Q: What does HSE06 on r2SCAN+rVV10 geometries give for an m-Hf₀.₅Zr₀.₅O₂ (1̄01) slab in vacuum (P21/c, 8 cation layers) (ordered in alternate Hf and Zr planes, both in-plane lattice constants strained by -1.5%, zero adsorbate coverage) (remark: not checked against measurements; the k-mesh can miss a band edge)?
A: The ionisation energy (mean of both faces) is 7.38 eV, the electron affinity (mean of both faces) is 2.10 eV and the theoretical band gap (counting any surface states) is 5.3 eV.

Q: What does HSE06 on r2SCAN+rVV10 geometries give for a Pca2_1 HfO₂ (101) slab in vacuum (6 cation layers) (polar axis: c, adsorbates: none) (remark: not checked against measurements; it may have no barrier to the lower form; only metastable; the k-mesh can miss a band edge)?
A: The ionisation energy (polarization's positive face) is 5.05 eV, the ionisation energy (polarization's negative face) is 7.26 eV, the electron affinity (polarization's positive face) is 1.43 eV, the electron affinity (polarization's negative face) is 3.64 eV and the theoretical band gap (counting any surface states) is 3.6 eV.

Task: estimate the r2SCAN+rVV10 result for a Pca2_1 ZrO₂ (111) slab in vacuum (5 cation layers) (c as the polar axis, biaxial strain of +3%, no adsorbates) (remark: the same calculation in HSE06 missed its lab check; the k-mesh can miss a band edge).
Answer: ionisation energy (from the bulk band edge, polarization's positive face) 6.80 eV and ionisation energy (from the bulk band edge, polarization's negative face) 7.18 eV

Q: What does r2SCAN+rVV10 give for a free-standing (210)-cut slab of Pbca TiO₂ (brookite) containing 5 layers of metal atoms (pristine surface, indexed using lattice parameters 9.2, 5.4 and 5.1 Å) (remark: the same calculation in HSE06 missed its lab check; the k-mesh can miss a band edge)?
A: The ionisation energy (from the bulk band edge, mean of both faces) is 7.54 eV.

Q: What does r2SCAN+rVV10 give for a free-standing (0001) film of 4 cation layers cut from layered hexagonal (P63/mmc) GaN (pristine surface, indexed using lattice parameters 3.3, 3.3 and 4.7 Å) (remark: not checked against measurements; the k-mesh can miss a band edge)?
A: The ionisation energy (face with the higher vacuum level) is 5.43 eV, the ionisation energy (face with the lower vacuum level) is 5.40 eV, the electron affinity (face with the higher vacuum level) is 3.29 eV, the electron affinity (face with the lower vacuum level) is 3.26 eV and the theoretical band gap (counting any surface states) is 2.1 eV.

Task: estimate the r2SCAN+rVV10 result for a free-standing α-Al₂O₃(0001) thin film (corundum, R3̄c, 8 cation layers) (orientation given for a 4.8 × 4.8 × 13.0 Å bulk cell, uncapped film at its equilibrium in-plane lattice constants, areas referred to the as-cut film) (remark: not checked against measurements; the k-mesh can miss a band edge).
Answer: ionisation energy (mean of both faces) 6.82 eV, electron affinity (mean of both faces) 1.28 eV and theoretical band gap (counting any surface states) 5.5 eV

Task: estimate the r2SCAN+rVV10 result for a freestanding 4-cation-layer (001) slab cleaved from bulk C2/m β-Ga₂O₃ (pristine surface, indexed using lattice parameters 12.2, 3.0 and 5.8 Å) (remark: not checked against measurements; it may have no barrier to the lower form; only metastable; the k-mesh can miss a band edge).
Answer: ionisation energy (face with the higher vacuum level) 8.34 eV, ionisation energy (face with the lower vacuum level) 6.92 eV, electron affinity (face with the higher vacuum level) 6.78 eV, electron affinity (face with the lower vacuum level) 5.36 eV and theoretical band gap (counting any surface states) 1.6 eV